Simulation summary

C on O's site next to N on O's site in α-Al2O3 (space group R-3c) (charge 0, spin 1/2, about C1 symmetry, nucleus: Al with 5 O at 1.86 to 2.02 Å and 1 C at 1.94 Å, 1.94 Å from the atom with the most spin) was studied in HSE06 hybrid DFT, where its aluminum-27 nuclear quadrupole coupling eQV_zz/h equals -13.2 MHz, its quadrupole asymmetry parameter equals 0.31, its local spin population from Voronoi analysis equals 0.005 electrons, its Ns↑ − Ns↓ in the atom's PAW sphere equals -0.003 electrons, its p-projected spin magnetization within the atom's PAW sphere equals -0.002 electrons and its atomic d spin population ρd (PAW sphere) equals 0.003 electrons. The Ge_N defect in w-AlN (charge 0, spin 1/2, about C1 symmetry, nucleus: Al with 3 N at 1.85 to 1.88 Å and 1 Ge at 2.28 Å, 2.28 Å from the atom with the most spin) was studied in HSE06 hybrid DFT, where its aluminum-27 nuclear quadrupole coupling eQV_zz/h equals 7.24 MHz, its quadrupole asymmetry parameter equals 0.38, its local spin population from Voronoi analysis equals 0.124 electrons, its Ns↑ − Ns↓ in the atom's PAW sphere equals 0.013 electrons, its p-projected spin magnetization within the atom's PAW sphere equals 0.041 electrons and its atomic d spin population ρd (PAW sphere) equals 0.014 electrons. The Al_Ti defect in tetragonal O₃SrTi (space group I4/mcm, no. 140) (charge +1, spin 1, about C1 symmetry, nucleus: Al with 6 O at 1.87 to 1.94 Å, part of the defect, 1.94 Å from the atom with the most spin) was studied in PBEsol on HSE06 geometries (remark: some of the distortion may be the host's own), where its aluminum-27 nuclear quadrupole coupling eQV_zz/h equals -1.51 MHz and its local spin population from Voronoi analysis equals -0.011 electrons.